Crystal, Symmetry, Case, Method, Remark, Result
monoclinic Ga1 In1 O4 Zn1, "P2/m, #10", "interstitial O (O_i), cation-ordered supercell, global-minimum configuration found per charge state", DD-r²SCAN, the supercell may bias an open shell's anisotropy; not checked against measurements, "lowest principal value of the elastic dipole tensor for q = +1, EF = E_VBM (positive = expansive) 6.8 eV; median eigenvalue of Pij for q = +1 and EF = Ev (positive = lattice expansion) 10.2 eV; largest principal value of the elastic dipole tensor in charge state +1 with the Fermi level at the VBM (positive for lattice expansion) 24.5 eV"
m-HfO2, -, "N–Mg defect pair (N_O–Mg_Hf), most stable geometry for each charge state", DD-r²SCAN, the supercell may bias an open shell's anisotropy; not checked against measurements, "lowest principal elastic dipole moment at charge 0 (positive sign: defect expands the lattice) -4.1 eV; P2 (q = 0), elastic dipole tensor eigenvalue with P1 ≤ P2 ≤ P3 (positive for expansion) 1.2 eV; elastic dipole tensor, max. principal value (q = 0, > 0 for expansion) 6.4 eV"
beta-Si3N4, -, "Ag-for-Si substitution (Ag_Si), most stable geometry for each charge state", DFT-HSE06, the supercell may bias an open shell's anisotropy; not checked against measurements, "lowest principal value of the elastic dipole tensor for q = -1, EF = E_VBM (positive = expansive) 13.1 eV; median eigenvalue of Pij for q = -1 and EF = Ev (positive = lattice expansion) 20.5 eV; largest principal value of the elastic dipole tensor in charge state -1 with the Fermi level at the VBM (positive for lattice expansion) 28.1 eV"
sapphire (Al2O3), -, "interstitial Si (Si_i), in the lowest-energy configuration along its migration path", DFT-r2SCAN, depends on the cell's size; a rival form or path lies close; not checked against measurements, "lowest principal value of the elastic dipole tensor for q = +4, EF = E_VBM (positive = expansive) 6.7 eV; median eigenvalue of Pij for q = +4 and EF = Ev (positive = lattice expansion) 6.7 eV; largest principal value of the elastic dipole tensor in charge state +4 with the Fermi level at the VBM (positive for lattice expansion) 59.1 eV"
Al1 N1, -, "Cd-for-Al substitution (Cd_Al), most stable geometry for each charge state", DFT-HSE06, not checked against measurements, "lowest principal value of the elastic dipole tensor for q = -1, EF = E_VBM (positive = expansive) 7.9 eV; median eigenvalue of Pij for q = -1 and EF = Ev (positive = lattice expansion) 17.3 eV; largest principal value of the elastic dipole tensor in charge state -1 with the Fermi level at the VBM (positive for lattice expansion) 17.3 eV"
quartz (SiO2), "P3_221, #154", "F–C defect pair (F_i–C_O), most stable geometry for each charge state", DFT-HSE06, not checked against measurements, "lowest principal value of the elastic dipole tensor for q = +1, EF = E_VBM (positive = expansive) 0.0 eV; median eigenvalue of Pij for q = +1 and EF = Ev (positive = lattice expansion) 3.1 eV; largest principal value of the elastic dipole tensor in charge state +1 with the Fermi level at the VBM (positive for lattice expansion) 4.7 eV"
4H-SiC, "P6_3mc, #186", "interstitial Ir (Ir_i), most stable geometry for each charge state", DD-r²SCAN, not checked against measurements, "lowest principal value of the elastic dipole tensor for q = +1, EF = E_VBM (positive = expansive) 25.6 eV; median eigenvalue of Pij for q = +1 and EF = Ev (positive = lattice expansion) 32.1 eV; largest principal value of the elastic dipole tensor in charge state +1 with the Fermi level at the VBM (positive for lattice expansion) 34.4 eV"
Si, -, "vacancy–Ga defect pair (V_Si–Ga_Si), in the lowest-energy configuration along its migration path", DFT-r2SCAN, this method missed its lab check, "lowest principal elastic dipole moment at charge 0 (positive sign: defect expands the lattice) -10.3 eV; P2 (q = 0), elastic dipole tensor eigenvalue with P1 ≤ P2 ≤ P3 (positive for expansion) -4.6 eV; elastic dipole tensor, max. principal value (q = 0, > 0 for expansion) 2.0 eV"
Ga1 N1, -, "F–Al defect pair (F_N–Al_Ga), most stable geometry for each charge state", DFT-r2SCAN, not checked against measurements, "lowest principal elastic dipole moment at charge 0 (positive sign: defect expands the lattice) -4.6 eV; P2 (q = 0), elastic dipole tensor eigenvalue with P1 ≤ P2 ≤ P3 (positive for expansion) 5.4 eV; elastic dipole tensor, max. principal value (q = 0, > 0 for expansion) 13.1 eV"
baddeleyite (ZrO2), -, "O–Si defect pair (O_i–Si_Zr), most stable geometry for each charge state", DFT-HSE06, not checked against measurements, "lowest principal value of the elastic dipole tensor for q = -2, EF = E_VBM (positive = expansive) -14.2 eV; median eigenvalue of Pij for q = -2 and EF = Ev (positive = lattice expansion) -6.8 eV; largest principal value of the elastic dipole tensor in charge state -2 with the Fermi level at the VBM (positive for lattice expansion) 9.2 eV"